Calculated properties

a regular Si-O bond near the interface of amorphous SiO2 on amorphous InGaZnO4 (model 2), 2.1 Å into the amorphous SiO2 from interface 1, total charge 0, reaction: Si-O + H2O → Si-OH + H-O by DFT (r2SCAN) (remark: one path at one site in one model; may include a change elsewhere in the stack; not checked against measurements) -> forward activation energy 1.68 eV, reverse energy barrier 1.13 eV, reaction energy, ΔE 0.55 eV